Computed values

| Formula | System | Method | Remark | Result |
|---|---|---|---|---|
| amorphous InGaZnO4 of low density (5.53 g/cm³) | O atom (bonded to 1 In and 3 Zn; 2.60 Å from the defect) at interstitial H (charge +1; as a hydroxyl; nearest metals Zn at 2.3 Å, Ga at 2.4 Å, Zn at 2.8 Å, Zn at 2.9 Å and Zn at 3.1 Å) | HSE06 on r2SCAN geometries | such values missed their lab check; a learned potential made the glass | C_Q (e²qQ/h) of ¹⁷O -3.50 MHz |
| Hf$_{0.5}$Zr$_{0.5}$O$_{2}$ in the polar orthorhombic Pca2_1 structure with La replacing 12.5% and Ge replacing 6.25% of the cations, charge-balanced by vacancies on 3.12% of the O sites | zero stress, single Hf$_{13}$Zr$_{13}$La$_{4}$Ge$_{2}$O$_{62}$ SQS, lowest-energy unconstrained switching path found, 32 f.u. reversed | DFT (PBEsol) | not checked against measurements | activation barrier for ferroelectric switching 89.3 meV per formula unit |
| F on O's site in amorphous In-Ga oxide (In:Ga = 1:2) | at an O site originally bonded to Ga at 1.94 Å, Ga at 1.97 Å, In at 2.19 Å | HSE06 hybrid DFT | a learned potential made the glass; not checked against measurements; one site in one model | reaction energy for filling the oxygen vacancy with ½F$_{2}$ (charge state 0 → +1, Fermi level at the CBM, negative if favorable) -5.00 eV; reaction energy for filling the oxygen vacancy with ½F$_{2}$ (charge state +2 → +1, Fermi level at the CBM, negative if favorable) -4.28 eV |
| H/Si(111) at 1 ML coverage (one H atop each surface Si) | cell's unreacted Si-H bonds (5, held in place) around the step Si-H* + MoO2Cl2 → Si-MoO2Cl* + HCl, cell area 1.2 nm² | PBEsol Born charges | not checked against measurements; rough, from few k-points | pre-reaction IR intensity summed over their stretching modes, with the field perpendicular to the surface 57 km/mol |